## amorphous Ta$_{2}$O$_{5}$ slab terminated with OH at an areal density of 4.7 nm⁻², etch step *Ta + *OH + HI(g) → *Ta-I + H2O(g) (HI turning OH into H2O), one Ta whose initial Ta–O distances are 1.86, 1.90, 1.93, 1.97, 2.16, 2.17 Å, in a 1.27 nm² cell
r2SCAN+rVV10 results
remark: one patch of a glass that a learned potential made; the surface is metastable, as it has a lower form
Δμ$_{⊥}$ per cell (outward positive, post-step minus pre-step surface, any gas product gone): -0.44 e Å